{"compound": "CH3OH* + F* -> CH3O* + HF* on Mo (110)", "method": "RPBE//rev-vdW-DF2", "remark": "a lower minimum lies just before the saddle", "activation energy relative to the separately adsorbed reactants [eV]": 0.52}
{"compound": "hydrogen abstraction from NH3* by hfac* yielding NH2* and Hhfac* on the (0001) face of ruthenium", "system": "Hhfac: hexafluoroacetylacetone (enol), hfac: hexafluoroacetylacetonate", "method": "r2SCAN+rVV10//rev-vdW-DF2", "remark": "the same calculation in rev-vdW-DF2 missed its lab check; a lower minimum lies just before the saddle", "activation energy relative to the separately adsorbed reactants [eV]": 0.88}